Computed values

Experiment gives bulk Nb (Im-3m) a band gap of 0 eV (a metal, no gap). With LDA, we obtain for the (111) surface plane of columbium (4.7-Å-thick slab) a calculated band gap of 0.00 eV.
With r²SCAN+D3(BJ), we obtain for substitutional La on the Y site in yttrium monobromide in P-3m1 (12.5% La doping) (remark: doubtful: the cells may differ in a second way, such as a distortion that only some of them made, so their differences needn't come from the stated change) a DOS within ~0.4 eV of EF of 0.799 states/eV per atom.
With HSE06, we obtain for a neutral Hf-on-Zr antisite (8-fold site) in HfZr2TiO8 in I-4 (24-atom cell) a calculated largest eigenvalue gap in the neighborhood of the Fermi level of 5.085 eV and a calculated energy of the lowest unoccupied state relative to the highest occupied state of 5.085 eV.
Calculations on the (100) surface of TaTiSi2 in Cmmm (8.9 Å film) with revPBE (remark: doubtful) yield a DOS within ~0.2 eV of EF of 0.757 states/eV per atom.
With vdW-DF2, we obtain for orthorhombic zinc monoarsenide a calculated Eg^dir of 0.660 eV.
Calculations on a neutral Ge interstitial in 4H-Ge in P63/mmc (32-atom cell, from the pure elements) with SevenNet-l3i5 (machine-learned potential) yield an E_form of 1.92 eV.
Calculations on a sheet of In₆SSe₅ in Cm (number of layers: 1) with rev-vdW-DF2 yield a calculated Eg^dir of 1.616 eV.
Calculations on N₆Ta₅V in P-6 with BLYP yield a heat of formation of -1.30 eV per atom.
With PBE, we obtain for the (11-20) surface of Ti2AlC MAX phase in P63/mmc (6.1 Å film) a vacuum work function of 3.35 eV.
With r2SCAN, we obtain for a neutral Si vacancy (site 4 of 5) in C₅GeSi₅Sn in P3m1 (36-atom simulation cell) a DOS within ~0.4 eV of EF of 0.202 states/eV per atom.
Calculations on a neutral Pd-on-Ni antisite (next to 7 Ni and 5 Pd) in PdNi in C2/m (24-atom cell, Ni-rich) with PBEsol yield an E_form of 0.00 eV.
With PW91, we obtain for the (110) surface plane of AlCrMo in I4mm (11.0-Å-thick slab) (remark: doubtful) a DOS within ~0.2 eV of EF of 0.865 states/eV per atom.
With r2SCAN, we obtain for a (101) film of titanium diantimonide (ca. 11 Å thick, outermost antimony exchanged for lead) a vacuum work function of 3.99 eV.
With PBE, we obtain for the (110) surface plane of HfN₂Zr in P4/mmm (9.1-Å-thick slab) a calculated band gap of 0.00 eV.
Calculations on cesium lead iodide dibromide in P4/mmm with PBE yield a CBM effective mass of 0.19 m_0.
Calculations on the (110) surface plane of chalcopyrite CGSe (4.0-Å-thick slab) with LDA (remark: doubtful: it includes the strain energy of another functional's geometry) yield a γ_surf of 0.53 J m-2.